VCr$_{2}$Te$_{4}$ (space group No. 12) by DFT (r2SCAN) => ρ$_{calc}$ 6.30 g/cm³, formation energy with respect to competing phases 2 meV per atom, energy of cohesion 3.47 eV per atom, density of states at the Fermi energy 0.33 per eV per atom
LaBi3Te6 (space group P21/m) by DFT (r2SCAN) => shear elastic modulus 13 GPa, Young's modulus E 33 GPa